First-principles data

Compound & Symmetry & Case & Functional & Remark & Result \\
\hline
tungsten silicide & I4/mmm & Sc impurity, element-rich limits at μ$_{i}$ = μ$_{i}$(pure element) or where a vacancy formation energy reaches zero, other compounds neglected & r2SCAN meta-GGA & this method missed its lab check; may not be converged with the cell's size; this route is in doubt & equilibrium activation energy for diffusion by the W vacancy mechanism, relative to its most stable site (W-rich limit) 10.32 eV; activation energy for W-vacancy-mediated diffusion at equilibrium under Si-rich conditions, referenced to the most stable site 9.05 eV \\
tungsten monocarbide & P$\bar{6}$m2 & Au impurity, element-rich limits at μ$_{i}$ = μ$_{i}$(pure element) or where a vacancy formation energy reaches zero, other compounds neglected & optB86b-vdW on r²SCAN geometries & the same calculation in r2SCAN missed its lab check & equilibrium activation energy for diffusion by the W vacancy mechanism, relative to its most stable site (W-rich limit) 9.50 eV; activation energy for W-vacancy-mediated diffusion at equilibrium under C-rich conditions, referenced to the most stable site 9.01 eV \\
tungsten hemicarbide & P$\bar{3}$1m & Rh impurity, element-rich limits at μ$_{i}$ = μ$_{i}$(pure element) or where a vacancy formation energy reaches zero, other compounds neglected & PBEsol on r²SCAN geometries & the same calculation in r2SCAN missed its lab check & equilibrium activation energy for diffusion by the W vacancy mechanism, relative to its most stable site (W-rich limit) 4.51 eV; activation energy for W-vacancy-mediated diffusion at equilibrium under C-rich conditions, referenced to the most stable site 4.41 eV \\